compound, space group, functional, remark, ΔEf [eV per atom]
IrRh2Al4, Cmmm, mBEEF, -, -1.05
Cu2InRh3, "P4/mmm, No. 123", DFT-LDA, doubtful: it includes the strain energy of another functional's geometry, 0.01
ordered In0.25Al0.75P0.5Sb0.5, "C2, No. 5", MACE-MPA-0 (machine-learned potential), -, -0.31
AsC2SbSc4, "P-6m2, No. 187", HSE, doubtful: it includes the strain energy of another functional's geometry, -0.95
N4NbY3, "Cmmm, No. 65", SevenNet-0 (machine-learned potential), -, -1.52
BrC3N, "P2_1/m, No. 11", r²SCAN+rVV10+SOC, doubtful: it relaxed to a cell whose proportions differ from the given one's by over 8%, 0.70
Cu2CdGeTeSSe2, Cm, PBEsol+D3, doubtful: it includes the strain energy of another functional's geometry, -0.29
FrLaS2, "P6_3/mmc, No. 194", PET-MAD-S 1.6+D3(BJ) (machine-learned potential), -, -2.20
AgCuGeTe4Zn, "I-4, No. 82", PET-MAD-S 1.6 (machine-learned potential), -, -0.22
N3NbZr2, "Immm, No. 71", MACE-MPA-0 (machine-learned potential), -, -1.49
Al2BGaN4, "Pm, No. 6", r²SCAN, -, -1.10
Sc6Tl2InS3, C2/m, HSE, -, -1.26
Ni2Ga2Al, P-3m1, PET-OMat-S (machine-learned potential), -, -0.48
AsBi2Sc4Te, "Cmmm, No. 65", PET-MAD-S 1.6 (machine-learned potential), -, -1.17
LaPt2Zn3, P6/mmm, GGA-PBEsol, -, -0.70
Br4CsGeRb, "I4mm, No. 107", DFT-LDA, doubtful: it includes the strain energy of another functional's geometry, -1.53